With r²SCAN, we obtain for HfFeIrGa [F-43m] (remark: doubtful: the gap is so narrow that the bands may be crossed or inverted) a computed Eg^dir of 0.178 eV.